Calculated properties

According to r2SCAN ΔSCF on HSE06 geometries, a Si atom (bonded to 1 H at 1.49 Å and 4 O at 1.69 to 1.75 Å; bonded to the added H; 4.3 Å into the amorphous SiO2 from the interface) at interstitial H (charge -1; 5.3 Å into the amorphous SiO2 from the interface) in a stack of SiO2 on Si(001) under 1.5% biaxial tension (remark: atoms' shifts narrowly missed their lab check; one small model of the interface; the frozen core made Si's shifts 12% too large in test molecules; includes this model's interface dipole) has a Si 2p binding energy minus its mean over interior atoms of the silicon without the defect of 2.25 eV.
According to HSE06 ΔSCF on r2SCAN geometries, the (P_C + H_i) complex in 4H-SiC (4H polytype, charge 0, on the C site with 4 Si at 1.89 Å, atom: Si with 1 H at 1.54 Å, 3 C at 1.87 to 1.88 Å and 1 P at 2.23 Å, 1.5 Å from the defect) (remark: such values missed their lab check; the frozen core may make Si's shifts 10 to 20% too large) has a Si 2p core-level shift relative to the same site in the perfect crystal of -0.51 eV and a ΔEB(Si 2p) relative to the perfect-crystal Si site average of -0.49 eV.